First-principles data

* Si0.5Ge0.5(100)-(2×1), with one H on each dimer atom versus amorphous SiO2 with 4.1 OH per nm², initial uptake of PH3 with no inhibitor, precursor at 10 Pa: transition-state theory on rev-vdW-DF2//r2SCAN+rVV10 (no better than guessing on published processes) (remark: this method missed its lab check on sticking probabilities; first steps on ideal surfaces, not a film's selectivity; one patch of a glass that a learned potential made; the limits are for a further step that takes 1 s or no time; the slab has a lower form; this approach missed its lab check on selectivity) low end of the range for log10 of the rate of uptake on H-capped SiGe normalised to that on SiO₂ at 400 °C 2.7, low end of the range for log10 of the rate of uptake on H-capped SiGe normalised to that on SiO₂ at 500 °C 1.0, low end of the range for log10 of the rate of uptake on H-capped SiGe normalised to that on SiO₂ at 600 °C 0.9, log10 relative uptake rate on H-terminated SiGe vs. SiO₂ at 400 °C (upper limit) 7.9, log10 relative uptake rate on H-terminated SiGe vs. SiO₂ at 500 °C (upper limit) 6.9, log10 relative uptake rate on H-terminated SiGe vs. SiO₂ at 600 °C (upper limit) 6.2